{"compound": "Cd2P3I(010)", "space_group": "C2/c", "system": "9.3 Å film", "method": "PET-OMat-S+D3(BJ) (machine-learned potential)", "surface energy γ [J/m^2]": 0.9}
{"compound": "Cd3S2Te(010)", "space_group": "Imm2", "system": "19.3 Å film", "method": "HSE", "surface energy γ [J/m^2]": 0.4}